Simulation summary

When PtCuAu3 (C2/c) is calculated with r2SCAN meta-GGA, the E<sub>f</sub> is 0.0 eV atom⁻¹.